Simulation summary

- rs-ZnO with 16.7 cation% Cd, stress-free, one quasi-random Zn40Cd8O48 cell: HSE06 on r2SCAN+rVV10 geometries (remark: not checked against measurements) valence-band maximum relative to that of the wurtzite phase, aligned at the anions 0.22 eV, CBM relative to wurtzite CBM (aligned at the anions) 0.13 eV
- gaseous Zr(OiPr)4, name: tetraisopropoxozirconium: binary-encounter-Bethe (BEB) theory on Hartree-Fock orbitals with an ωB97M-V threshold (remark: not checked against measurements; Hartree-Fock's electronic state may differ from DFT's) k$_{iz}$ (Maxwellian, T$_{e}$ = 2 eV) 6.8e-16 m³/s, k$_{iz}$ (Maxwellian, T$_{e}$ = 3 eV) 6.1e-15 m³/s, k$_{iz}$ (Maxwellian, T$_{e}$ = 5 eV) 4.4e-14 m³/s, k$_{iz}$ (Maxwellian, T$_{e}$ = 10 eV) 2.5e-13 m³/s
- gas-phase reaction HfCl4(NHMe2) → HfCl4 + HNMe2: ωB97M-V//PBE0-D3(BJ) in PySCF (remark: not checked against measurements) bond dissociation enthalpy at 298 K 112.2 kJ mol⁻¹
- amorphous InGaZnO$_{4}$ with 6.9 OH groups/nm², C atom (in C6H18N3Si; bonded to 3 H and N; one of 6 alike) of reacted SiH(NMe2)3 (split into C6H18N3Si (on O) and H (on Ga)), coverage 0.86 per nm²: r2SCAN ΔSCF on r2SCAN+rVV10 geometries (remark: its lab check passed, but had no case like this; one small patch, and a learned potential made the glass; the surface is metastable, as it has a lower form; other products may be lower) C 1s core ionization energy (relative to the vacuum level of the surface with no adsorbate, calibrated using one experimental peak) 290.74 eV
- FeCp2 adsorbed on bare Cu(111), coverage 1.14 per nm², intact: rev-vdW-DF2 (remark: the same calculation in r2SCAN+rVV10 missed its lab check) electronic adsorption energy ΔE$_{ads}$, exothermic negative -0.59 eV
- the aqueous equilibrium [Ru(C2H6O7P2)(H2O)4]⁺ ⇌ [Ru(C2H5O7P2)(H2O)4] + H⁺, ligand, in any protonation state: 1-hydroxyethane-1,1-diphosphonate: ωB97M-V/SMD//B3LYP-D4 with no outer waters and a literature proton hydration energy (remark: this method missed its lab check; the method's mean absolute error on like measurements is 4.1 log units) −log₁₀ K$_{a}$ (T = 25 °C) -1.0, ΔG° of reaction at 25 °C -5.9 kJ mol⁻¹
- α-quartz SiO$_{2}$(0001) with a surface F density of 9.7 nm⁻², etch step (*O)2SiF2 + FNO(g) → (*O)SiF3 + *ONO (FNO breaking the Si-O back bond), 1.44 nm² cell: HSE06-D3(BJ)//r2SCAN+rVV10 with a ωB97M-V cluster correction (remark: not checked against measurements) adsorption energy of the pre-reaction complex (negative if exothermic) -0.15 eV, reaction energy from separated reactants to product 0.39 eV
- ordered Si$_{0.5}$Ge$_{0.5}$ (space group F$\bar{4}$3m, cubic), PKA on the Si sublattice, bonded to 4 Ge, 144-atom cell at 0 K, kicked about 3° off [110], 38° from pointing at a bonded neighbour, on a line that passes 0.2 Å from the Si atom 3.9 Å ahead, one trajectory after a recoil of 20.6 eV: r2SCAN molecular dynamics kinetic energy of the primary knock-on atom at 3.81 fs 19.29 eV, kinetic energy of the primary knock-on atom at 4.79 fs 18.55 eV, kinetic energy of the primary knock-on atom at 7.86 fs 15.55 eV, kinetic energy of the primary knock-on atom at 11.23 fs 13.00 eV, kinetic energy of the primary knock-on atom at 17.22 fs 13.09 eV, kinetic energy of the primary knock-on atom at 24.49 fs 11.23 eV
- gas-phase reaction Ir(MeCp)(chd) + H2 → IrH(chd) + MeCpH, chd: 1,3-cyclohexadiene: r2SCAN-D4//PBE0-D3(BJ) (remark: not checked against measurements) ΔrH(298 K) 236.0 kJ mol⁻¹
- gaseous AlFBr2, name: dibromofluoroaluminium: B2GP-PLYP-D3(BJ)//ωB97X-D3(BJ) first vertical ionization energy 11.12 eV, first adiabatic ionization energy 10.73 eV
- silver interstitial in amorphous MoN, relaxed from the largest voids, mean over sites: r²SCAN (remark: not checked against measurements; a learned potential made the glass) formation energy in the Ag-rich limit (bulk Ag reference) 2.19 eV
- gas-phase dissociative electron attachment e⁻ + MoMeF → MoF⁻ + CH3: CCSD(T)//ωB97X-D3(BJ) (remark: not checked against measurements; a ground state's spin is unsure) 0 K thermochemical threshold energy 1.48 eV
- F-terminated wurtzite ZnO(10$\bar{1}$0) with 11.9 F/nm², ligand transfer F* + HCl → Cl* + HF, which hands Cl to a top Zn atom (originally bonded to 4 F and 1 O), 1.34 nm² cell: RPBE//r2SCAN+rVV10 (remark: r2SCAN+rVV10 missed its lab check on barriers; includes a rearrangement after desorption; the surface is metastable, as it has a lower form) overall barrier including desorption (largest rise from any state to a later one) 0.41 eV
- CH2CHCHCO adsorbed on Ir(211): rev-vdW-DF2 shortest C–Ir bond length between adsorbate and surface 2.04 angstrom, longest C-H bond length in the adsorbate 1.10 angstrom, max. C-C bond length (adsorbate) 1.51 angstrom, internal C-O bond length of the adsorbate 1.21 angstrom
- isolated Al atom adsorbed on the clean α-Al$_{2}$O$_{3}$(0001) surface, unreacted with the surface: GGA-PBEsol (remark: the same calculation in r2SCAN+rVV10 missed its lab check) E$_{b}$ = E$_{slab}$ + E$_{atom}$ − E$_{slab}$+atom 2.74 eV
- scandium vacancy on the Sc/Si-terminated (001) face of ScSi in the CrB structure, ideal cut: PBEsol + transition-state theory with r2SCAN vibrations (remark: the same calculation in r2SCAN missed its lab check on pure metals' adatoms; a lower path may exist) log10 of the defect diffusion coefficient along [100] in cm²/s at 300 °C -15.4, decimal logarithm of the thickness-weighted surface mass diffusivity δD in cm³/s at 100 °C, [100] direction, in the stoichiometric crystal -46.3, decimal logarithm of the thickness-weighted surface mass diffusivity δD in cm³/s at 300 °C, [100] direction, in the stoichiometric crystal -33.5, decimal logarithm of the thickness-weighted surface mass diffusivity δD in cm³/s at 400 °C, [100] direction, in the stoichiometric crystal -29.9
- single Ni impurity on a lattice site in the uppermost plane of the stepped (321) surface of Mo: BEEF-vdW on rescaled rev-vdW-DF2 geometries (remark: the same calculation in rev-vdW-DF2 missed its lab check on pure metals) E$_{sub}$ (Ni replacing Mo, vs. solid Mo and FM solid Ni) -0.46 eV, seg. energy (ref. like site at depth 4.0 Å, negative favors this site) -1.28 eV
- α-Ga2O3 (space group R-3c), As on Ga's site, neutral: HSE06 (partly with r2SCAN force constants) + T-matrix (remark: not checked against measurements) resonance frequency for phonon scattering 2.4 THz
- amorphous HfO$_{2}$ with 6.7 OH/nm², methoxo(methyl)bis(methylcyclopentadienyl)hafnium adsorbed on a full inhibitor layer of acetic acid (bound by AcOH + OH* → C2H3O2* + H2O; 6.7 per nm²), 1.19 nm² cell, gas at 10 Pa: transition-state theory on r2SCAN+rVV10 (remark: not checked against measurements; one patch of a glass that a learned potential made; with estimated vibrations) common logarithm of the fraction of sites occupied by the intact molecule at equilibrium at 250 °C, disregarding reactions -7.3
- monoclinic ZrO2 (space group P21/c), Mo on Zr's site, net spin 1 μB at charge +1 and 2 μB at charge 0: HSE (remark: such energies were too low in their lab check) photon energy of vertical emission on electron capture at charge +1, if radiative 1.55 eV, vertical optical ionization energy, electron to the conduction band, initial charge state 0 3.60 eV
- hexagonal La2O3 (space group P-3m1), Zn on La's site, net spin 3 μB at charge +2 and 2 μB at charge +1: DD-r2SCAN (remark: the same atoms are lower as another defect; the spin is unsure; such values missed their lab check) effective vibrational quantum ħΩ at charge +2 along the generalized coordinate Q between charge states +2 and +1 22 meV, ΔE$_{rel}$ at q = +1, initial geometry q = +2 1.16 eV, electron–phonon coupling strength (Huang–Rhys factor) in charge state +1, from the geometry of charge state +2 39, effective vibrational quantum ħΩ at charge +1 along the generalized coordinate Q between charge states +2 and +1 25 meV, emission linewidth at 0 K for electron capture by the +2 charge state 0.47 eV
- gas-phase negative ion formation via e⁻ + TiBr$_{2}$ → TiBr + Br⁻: CCSD(T)//ωB97X-D3(BJ) (remark: not checked against measurements) 0 K thermochemical threshold energy 1.24 eV
- AlH adsorbed on Ru(0001): rev-vdW-DF2 Bader net charge Q$_{ads}$ 0.83 e, ΔWF on adsorption, 1.02 nm² per adsorbate -0.43 eV, highest harmonic vibrational frequency of the adsorbate 1600 1/cm
- gas-phase dissociative electron attachment e⁻ + Si(OtBu) → Si⁻ + OtBu: B2GP-PLYP-D3(BJ)//ωB97X-D3(BJ) (remark: not checked against measurements) 0 K thermochemical threshold energy 3.39 eV